crystal	space group	case	functional	valence band maximum below the vacuum level [eV]
aluminum telluride (Al₂Te₃)	Cc	(0 1 0) slab, 12.7-Å-thick slab	sX-LDA	5.55
Ga₂In₂PSb₃	P3m1	(112̄0) slab, 6.5-Å-thick slab	HSE06	5.33
SrGeN2	P21/c	(001) surface, 10.5 Å film	PBEsol	3.35
Ge₃SeTe₂	P3m1	(112̄0) slab, 8.2-Å-thick slab	r2SCAN	5.01
Rb2HgGeSe4	I-42m	(001) surface, 6.9 Å film	HSE06	6.11
CdHgSe2	Cm	(010) surface, 10.8 Å film	mBEEF	5.85
MnAuCs₂Br₆	I4/mmm	(1 0 0) slab, 7.7-Å-thick slab	HISS	7.57
Lu2TlF7	Cmmm	(100) surface, 13.7 Å film	r2SCAN	8.10
Hg₄CdS₂Se₃	Imm2	(1 0 0) slab, 6.4-Å-thick slab	BEEF-vdW	5.68
Zn₂Ba₂PAsO	Cm	(0 1 0) slab, 6.1-Å-thick slab	HSE06	4.07
Cd₂MgS₃	Cmc2₁	(0 1 0) slab, 10.6-Å-thick slab	HSE12s	6.83
chromium antimony trisulfide (CrSbS₃)	Pnma	(0 0 1) slab, 6.3-Å-thick slab	r2SCAN	5.26
NiRb₃O₂	-	film, in (100) orientation,, ≈9-Å-thick layer	MS-B86bl	1.29
PdAsS	P2₁3	(0 0 1) slab, 11.8-Å-thick slab	WC	5.10
CdK₂GeSe₄	I4̄2m	(0 0 1) slab, 6.8-Å-thick slab	r2SCAN	5.89
calcium peroxide (CaO₂)	Pna2₁	(1 0 0) slab, 7.0-Å-thick slab	PBEsol	4.39
MnCuBaSe₃	Cmcm	(1 1 0) slab, 3.8-Å-thick slab	r2SCAN+SOC	4.61
Te₂SeO₇	-	bismuth replacing tellurium in a sheet, 1/8 substitution	mBEEF	8.53
Al2PAs	-	(110) film, about 8 Å thick, with Sb for the outermost As	HSE06	5.79
Bi₂BaO₄	C2/m	two-dimensional crystal, 2-layer	HISS+SOC	5.80
TaHfScO₆	P4₂nm	(1 0 0) slab, 9.6-Å-thick slab	r2SCAN	8.09
SnHfSr₂O₆	I4/m	(1 0 0) slab, 5.7-Å-thick slab	PBE0@PBE	7.00
Hg₂SeTe	I4̄2d	(1 1 0) slab, 4.5-Å-thick slab	HSE06	5.64
CaTi2WO8	C2/m	(100) surface, 10.5 Å film	PBEsol	6.69